hybrid DFT (HSE06) gives Zn3TeS2 (Cmc21) a ΔH_mix relative to ZnTe (P63mc) and ZnS (P63mc) of 31.66 meV/atom.